Simulation summary

MACE-MPA-0 (machine-learned potential) gives Ti4Nb3 (space group I4/mmm, tetragonal) (remark: doubtful: it relaxed to a cell whose proportions differ from the given one's by over 8%; without LO-TO splitting) a highest zone-center phonon frequency of 201 cm-1.
r²SCAN+SOC gives a zirconium-for-lanthanum substitution (20-fold site) in La3Pt8Ni (space group R-3m, rhombohedral) (substitution level 1/12) a density of states within about 0.4 eV of the Fermi level of 0.645 states/eV per atom.
PET-OMat-S (machine-learned potential) gives a tantalum-for-barium substitution in rhombohedral barium bismuth oxide (substitution level 1/8) a substitution energy of -1.80 eV.
PBEsol predicts that the (11-20) surface of Ba2H3I (space group P-3m1) (6.7 Å film) has an electron affinity of 1.27 eV.
PET-OMat-S (machine-learned potential) gives a neutral Si vacancy (next to 4 Ge) in Ge4Si3C3 (space group Cm) (30-atom cell, from the pure elements) (remark: doubtful: the cell's symmetry or starting geometry may have kept it from a lower structure) a formation energy of -0.88 eV.
HSE06 gives a neutral Ge interstitial in Ge10SiC (space group Cm) (36-atom cell) (remark: doubtful: the average over energy may be far from the value at the Fermi level itself, and can even change the other way) a density of states within about 0.4 eV of the Fermi level of 0.024 states/eV per atom.
HSE06 gives YPt2GaGe(100) (space group P4/nmm, tetragonal) (6.2 Å thick film) a work function of 4.11 eV.
mBEEF gives Y2ScTi3Pt3 (space group Amm2) a density of states within about 0.4 eV of the Fermi level of 0.944 states/eV per atom.
HSE06 predicts that the (100) surface of Ba5SSe4 (space group Immm) (6.9 Å film) has a mean distance to the nearest neighbour of 3.204 Å, a distance between the film's outermost nuclei of 4.593 Å and a shortest distance between two atoms of 3.116 Å.
LDA gives BaSrPdAl(11-20) (space group R3m, rhombohedral) (11.0 Å thick film) a work function of 2.91 eV.
PBEsol gives ScZr2Bi(001) (space group Cmcm, orthorhombic) (8.5 Å thick film) a density of states within about 0.2 eV of the Fermi level of 1.216 states/eV per atom.
PBEsol gives a (110)-cut slab of Ta3Pt4 (slab thickness of about 7 Å) a lattice constant a of 4.741 Å, a lattice constant b of 20.21 Å, a mean distance to the nearest neighbour of 2.646 Å and a height between the outermost atoms of 4.741 Å.
r2SCAN predicts that the (001) surface of Mg4Co (space group C2/c) (11.7 Å film) (remark: doubtful) has a work function of 3.37 eV.
r2SCAN gives Mn2ZrWO8(010) (space group Cmmm, orthorhombic) (10.5 Å thick film) (remark: not the ground state) an electron affinity of 5.67 eV.
HSE03 predicts that Rb4IrO4(010) (space group C2/m, monoclinic) (6.5 Å thick film) has a net magnetic moment of 0.33 μB/atom.
N12 gives Ti5Pd3(110) (space group P4/mmm, tetragonal) (6.1 Å thick film) a density of states within about 0.2 eV of the Fermi level of 1.506 states/eV per atom.
MACE-MPA-0 (machine-learned potential) predicts that VNb2TaO8 (space group Imm2, orthorhombic) (remark: not the ground state) has a bulk modulus of 181 GPa.
r2SCAN predicts that a neutral zinc antisite on the vanadium site in Hf2VZn (space group P4/mmm, tetragonal) (32-site supercell) has a mean outward shift of the defect site's first shell of neighbours of 0.033 Å and a largest shift of a host atom of 0.043 Å.
rMS-RPBEl predicts that AgSn (space group P6_3/mmc, hexagonal) has a density of states within about 0.4 eV of the Fermi level of 0.357 states/eV per atom.
PBEsol+DMFT predicts that a neutral aluminum-site vacancy (13-fold site) in YMn2Al5 (space group I4/mmm, tetragonal) (32-site supercell) has a largest lasting moment of a d shell in the paramagnet of 3.143 μB and a largest instantaneous moment of a d shell of 3.374 μB.
r²SCAN+rVV10 gives a neutral manganese-site vacancy in caesium manganese bromide (space group P6_3/mmc, hexagonal) (30-site supercell) (remark: not the ground state) a calculated widest gap near the Fermi level of 1.842 eV and a calculated gap between filled and empty levels of 0.128 eV.
AM05 gives a neutral palladium-site vacancy in Sc4CoPd2Zn (space group R-3m, rhombohedral) (32-atom supercell, referenced to the pure elements) (remark: doubtful: it includes the strain energy of another functional's geometry) a formation energy of 2.26 eV.
r2SCAN gives a neutral cesium-site vacancy (site 1 of 2) in Cs2SeS2 (space group Cmc2_1, orthorhombic) (40-site supercell) a calculated widest gap near the Fermi level of 1.398 eV and a calculated gap between filled and empty levels of 0.000 eV.
rVV10 predicts that an antimony-for-selenium substitution (site 1 of 2) in Sn3S4Se2 (space group P3m1, trigonal) (substitution level 1/14) has a substitution energy of 1.64 eV.